| Formula | Space group | Case | Functional | Remark | Result | observed |
|---|---|---|---|---|---|---|
| Au1 Cu3 Pd1 Pt1 | I4/mmm | - | r2SCAN | - | crystal density 13.89 g/cm³; average nearest-neighbor distance 2.621 angstrom; cell parameter a 4.037 angstrom; c-axis lattice parameter 20.22 angstrom; average nearest-neighbor distance around Pt (CN = 12) 2.715 angstrom; average nearest-neighbor distance around Au (CN = 12) 2.715 angstrom | - |
| Cs1 F6 Li1 Ti1 | P312 | (11$\bar{2}$0) surface plane, 5.3 Å thick film | MS-B86bl | - | conduction band minimum below the vacuum level 3.2 eV | - |
| LaScAl2O6 | Imm2 | (100) surface, 10.6 Å film | PBEsol | doubtful: the cells may differ in a second way, such as a distortion that only some of them made, so their differences needn't come from the stated change | ionization potential 5.7 eV | - |
| Co1 Cu2 Pt1 | I4/mmm | (100) surface plane, 5.5 Å thick film | PBEsol+DMFT | - | largest local d moment surviving at long times in the paramagnet 1.904 μ_B; largest instantaneous d-shell moment m$_{inst}$ 1.976 μ_B | - |
| B1 Nb1 W1 | Cmcm | - | PET-OMAD-S (machine-learned potential) | - | enthalpy of formation -0.5 eV/atom | - |
| Sr2LaTaO6 | P21/c | neutral Sr vacancy, 40-atom cell, from the pure elements | HSE06 | doubtful: two programs disagree under PBEsol | formation enthalpy 8.2 eV | - |
| Cd1 Cu2 Ge1 S1 Se3 | Cm | (010) surface plane, 8.0 Å thick film | HSE06 | - | calculated bandgap 2.0 eV | - |
| Hf1 Re2 | P6$_3$/mmc | - | r2SCAN | - | cell parameter a 5.242 angstrom; c-axis lattice parameter 8.592 angstrom; crystal density 17.89 g/cm³; average nearest-neighbor distance 2.727 angstrom; average nearest-neighbor distance around Hf (CN = 16) 3.107 angstrom | a = 5.239, c = 8.584 Å (C14) |
| Au3 Bi1 Pd12 | P4/mmm | neutral Au$_{Pd}$ center (site 1 of 5), 32-atom simulation cell, with respect to the elemental phases | PBEsol | - | formation enthalpy -0.1 eV | - |
| Sc4Pt2AuAg | R-3m | (11-20) surface, 4.7 Å film | PBEsol | - | calculated bandgap 0.0 eV | - |
| Ag1 Se4 Si1 Sn1 | C2 | - | r2SCAN | - | volume per atom 29 Å³ per atom | - |
| Ca1 Fe4 La3 O12 | Pm | neutral V$_{O}$ center (site 1 of 8), simulation box of 40 atoms | r2SCAN | - | density of states N(E) averaged over approximately E$_F$ ± 0.4 eV 0.240 states/eV per atom; spin polarization near the Fermi level -21.24 %; net magnetic moment of the simulation cell (spin only) 37.41 μ_B; largest atomic spin magnetic moment 3.957 μ_B | - |
| Ba1 Cu1 Ir1 Rh1 | R3m | (11$\bar{2}$0) surface plane, 6.5 Å thick film | r2SCAN | doubtful | surface energy γ 1.4 J m-2 | - |
| Cl2 H12 O6 Sr1 | P321 | - | HISS | - | calculated largest E$_g$ near the Fermi energy 7.192 eV; calculated HOMO-LUMO gap 7.192 eV | - |
| Cu2PdGeSe4 | I-42m | Cl substituting for Se, 1 in 16 | PBEsol | - | ΔE$_{sub}$ -0.4 eV | - |
| Cu2 Ge1 Te4 Zn1 | I$\bar{4}$ | Cl$_{Te}$ center, 1/16 substitution | vdW-DF-C09 | doubtful: it includes the strain energy of another functional's geometry | ΔE$_{sub}$ -0.8 eV | - |